DFT results

barium aluminum zirconium oxide BaAl2ZrO6 in P4/mmm by SevenNet-0 (machine-learned potential) -> formation enthalpy -2.9 eV atom⁻¹